Simulation summary

Al diffusion along the Σ19 (116)[1-10] symmetric tilt grain boundary in bcc Mo / RPBE (remark: the same calculation in r2SCAN missed its lab check) / segregation energy from its most stable site in bulk Mo (negative if bound): -0.58 eV